Simulation summary

Calculations on FeCuAsI in No. 12 with r2SCAN+rVV10 (remark: the magnetic order is undecided) yield a magnetic moment per atom of 0.6 μB/atom.
With r2SCAN, we obtain for LiMnP in P-62m a magnetic moment per atom of 0.0 μB/atom.
With r2SCAN, we obtain for SrSnNbN3 in P21/m a magnetic moment per atom of 0.0 μB/atom.
With r2SCAN+rVV10, we obtain for ZnSnS in No. 25 a magnetic moment per atom of 0.0 μB/atom.
With r2SCAN, we obtain for Sm2MoMn2FeGe4 in P-4m2 (remark: 4f moments left out) a magnetic moment per atom of 0.4 μB/atom.
Experimentally, Fe5Si3 (D8_8 (Mn5Si3 type), P63/mcm) has a saturation moment per atom of 0.606 μB (0 K). Calculations on Fe5Si3 in Cmmm with r2SCAN yield a magnetic moment per atom of 0.0 μB/atom.
Calculations on Fe$_{7}$O$_{8}$ in No. 2 with r2SCAN+U yield a magnetic moment per atom of 0.3 μB/atom.
With r2SCAN, we obtain for Mn$_{2}$NF in No. 65 a magnetic moment per atom of 0.0 μB/atom.
With r2SCAN, we obtain for Cu$_{6}$RuO$_{8}$ in No. 2 (remark: the magnetic order is undecided) a magnetic moment per atom of 0.0 μB/atom.
Calculations on Hf$_{2}$Se$_{3}$ in No. 70 with r2SCAN yield a magnetic moment per atom of 0.0 μB/atom.
With HSEsol, we obtain for double perovskite Cs$_{2}$AgInF$_{6}$ a magnetic moment per atom of 0.0 μB/atom.
Calculations on NbMn in No. 221 with r2SCAN yield a magnetic moment per atom of 0.0 μB/atom.
With r2SCAN, we obtain for V$_{2}$NiSb$_{2}$ in No. 187 a magnetic moment per atom of 0.0 μB/atom.
With r2SCAN, we obtain for MnAl$_{2}$VSe$_{5}$ in No. 6 a magnetic moment per atom of 0.0 μB/atom.
Calculations on Ba$_{2}$OTe in No. 129 with r2SCAN yield a magnetic moment per atom of 0.0 μB/atom.
With HSE06, we obtain for GeS$_{2}$ in No. 1 a magnetic moment per atom of 0.0 μB/atom.
With r2SCAN, we obtain for Hf2Ni3Si4 in Cmce a magnetic moment per atom of 0.0 μB/atom.
With r2SCAN, we obtain for BaAg$_{2}$Ge$_{2}$ in No. 139 a magnetic moment per atom of 0.0 μB/atom.
Calculations on Ca$_{2}$CuSe$_{3}$ in No. 12 with r2SCAN yield a magnetic moment per atom of 0.0 μB/atom.
Calculations on monoclinic BaCoTe₃ in #14 with r2SCAN (remark: the magnetic order is undecided) yield a magnetic moment per atom of 0.2 μB/atom.
With r2SCAN+rVV10, we obtain for IrSbTe$_{4}$ in No. 7 a magnetic moment per atom of 0.0 μB/atom.
Calculations on Ni$_{2}$FeO$_{2}$(BO$_{3}$) in No. 63 with r2SCAN+U yield a magnetic moment per atom of 0.0 μB/atom.
Calculations on NbVS4 in Pmmn with r2SCAN+rVV10 (remark: the magnetic order is undecided) yield a magnetic moment per atom of 0.0 μB/atom.
Calculations on YSbSe$_{4}$ in No. 7 with HSE06+D3 yield a magnetic moment per atom of 0.0 μB/atom.